{"compound": "the aqueous cleavage of the Si-N bond of Si(NH2)2F-NHSiH3 (a cluster model of silicon nitride) by HF2⁻", "system": "1 further explicit water, etchant at 1 mol/L, associative path", "method": "ωB97M-V/SMD//B3LYP-D4", "remark": "this method missed its lab check; with so few waters the separated reactants lie too high, so the etchant seems too reactive", "Gibbs energy of the reactant complex relative to the separated reactants (25 °C) [kJ/mol]": 25.3, "Gibbs energy of the first transition state relative to the separated reactants (Si-F forms and H transfer, 25 °C) [kJ/mol]": 40.3, "Gibbs energy of the first intermediate relative to the separated reactants (adduct, 25 °C) [kJ/mol]": 21.2, "Gibbs energy of the second intermediate relative to the separated reactants (adduct, 25 °C) [kJ/mol]": -13.0, "Gibbs energy of the third transition state relative to the separated reactants (Si-F forms, 25 °C) [kJ/mol]": 28.9, "Gibbs energy of the third intermediate relative to the separated reactants (adduct, 25 °C) [kJ/mol]": -18.5}